With hybrid DFT (HSE06), we obtain for the W-vacancy defect in a free-standing WSe2 monolayer (2H, tensile strain εxx = εyy = 2%) (remark: such sites, shapes and spins missed their lab check) a total magnetic moment (spin only) in charge state 0 of 0.0 Bohr magnetons.